Within HSE06 hybrid DFT, Ta$_3$AgAu$_2$ [No. 12] is found to have a polycrystalline longitudinal sound velocity of 4.215 km s⁻¹, a polycrystalline transverse sound velocity of 2.124 km s⁻¹ and a θ$_D$ from elastic constants of 274.1 K.

Within DFT (PBEsol), YScCu$_2$Te$_4$ [No. 10] (remark: without LO-TO splitting) is found to have a highest optical phonon frequency at Γ of 220 cm-1.

Within DFT (PBEsol), CaCrF$_6$ [No. 148] (remark: without LO-TO splitting) is found to have a highest optical phonon frequency at Γ of 637 cm-1.

ordered KNa$_{0.5}$Li$_{0.5}$ZnSe$_2$ [No. 21] was studied in HSE06 hybrid DFT, where its calculated minimum vertical band gap equals 2.533 eV.

Ca$_2$IrCuC [No. 123] was studied in DFT (PBEsol), where its DOS within ~0.2 eV of E$_F$ equals 0.353 states/eV per atom, its VRH shear modulus G equals 44.77 GPa, its aggregate Young's modulus Y (VRH) equals 113.9 GPa, its elastic constant C$_{11}$ equals 138.2 GPa, its elastic constant C$_{12}$ equals 14.43 GPa and its elastic constant C$_{13}$ equals 26.14 GPa.

3C-AlN was studied in SOGGA, where its calculated bandgap energy equals 3.1 eV. In experiments on it, the band gap is 5.34 eV (zincblende).

Within HSE06 hybrid DFT, SrAu2SiSSe3 [P1] is found to have a mean atomic volume of 27 Å^3/atom.

Mg$_2$V$_2$O$_7$ [No. 12] was studied in r²SCAN+D3(BJ), where its enthalpy of formation equals -2.8 eV/atom. Measurements on Mg2V2O7 (phase not stated) find a formation enthalpy of -2836 kJ/mol (298 K).

BaLuAgSe$_3$ [No. 63] was studied in r2SCAN meta-GGA, where its electron band mass equals 0.60 m_0.

Within DFT (PBEsol), NaK$_2$I$_3$ [No. 139] is found to have a static relative permittivity of 9.

Within r²SCAN+D3(BJ), Ca$_2$SrTi$_2$O$_7$ [No. 139] is found to have an electron band mass of 0.62 m_0.

ZnHfO$_3$ [No. 62] was studied in HSE06 hybrid DFT, where its calculated bandgap energy equals 4.7 eV.